{"formula": "monoclinic CsFe2Cl6", "sg": "C2", "xc": "r2SCAN+U+rVV10", "AFM ordering temperature (TN) [K]": 18, "molecular-field ordering temperature [K]": 67, "ΘCW [K]": -61, "magnon bandwidth [meV]": 8.8, "speed of the fastest magnons [km s⁻¹]": 3.0, "slowest magnon speed [km s⁻¹]": 0.83}
{"formula": "rhombohedral Tl2CoGeO6", "sg": "R3", "xc": "r2SCAN+U", "AFM ordering temperature (TN) [K]": 4.0, "molecular-field ordering temperature [K]": 9.5, "ΘCW [K]": -27, "magnon bandwidth [meV]": 3.1, "speed of the fastest magnons [km s⁻¹]": 1.8}